{"compound": "gaseous Ni(OH)(hfac)⁺", "system": "doublet, cation of: (hexafluoroacetylacetonato)(hydroxo)nickel", "method": "ωB97X-D3(BJ)", "remark": "a ground state's spin is unsure", "shortest central atom–ligand distance d(Ni–O) [angstrom]": 1.704, "longest centre–ligand distance r_max(Ni–O) [angstrom]": 2.061, "minimum bond angle θ(O–Ni–O) [°]": 87, "largest O–Ni–O bond angle [°]": 160}